optB88-vdW predicts that YSn3 [Cmcm] (at 2 GPa) has a computed energy gap of 0.00 eV.

hybrid DFT (HSE06) gives Mg₂HgZnSe₃S [Cm] a computed energy gap of 2.22 eV.